Q: What does a mean-field microkinetic model on optB88-vdW//rev-vdW-DF2 (worse than guessing on published processes) give for three-step thermal ALD of iridium on the Ir(111) surface with an Ir(hfacac)(CO)₂–O₂–NH₃ pulse sequence (doses: 10 Pa for 2 s then 100 Pa for 10 s then 100 Pa for 10 s, with 5 s purges, hfac: hexafluoroacetylacetonate) (remark: this model missed its lab check; the model has no sink for the precursor's carbon, so any that stays limits growth; self-limited growth)?
A: The net Ir loading per cycle at T = 300 °C is 3.4 atoms/nm².